Simulation summary

PBE predicts that a (010)-cut slab of FeNiB2 (approximately 7 Å thick, indexed in the ordered unit cell, with Co on the outermost Fe sites) has a magnetic moment of 0.19 μB/atom.

PW91 predicts that Pb3SSeTe(11-20) surface (space group P3m1, trigonal) (4.3 Å thin film) has a calculated band gap of 1.52 eV.

HSE06 predicts that the (010) surface of HfSnO4 (space group Cmmm) (3.5 Å film) (remark: doubtful: so small a gap may close between the k-points) has a calculated band gap of 0.10 eV.

BLYP gives oxygen-site phosphorus (P_{O}) (site 2 of 2) in strontium titanium trioxide (space group P4/mmm, tetragonal) (+1% (001) epitaxial strain, dopant fraction 1/18) a calculated widest gap near the Fermi level of 0.383 eV and a calculated gap between filled and empty levels of 0.245 eV. In the lab, undoped SrTiO3 (perovskite) shows a band gap of 3.2 eV (indirect, approximate).